Calculated properties

Crystal & Symmetry & Theory & Calculated band gap [eV] \\
\hline
Ni$_2$MgB$_2$ & #139 & TM & 0.00 \\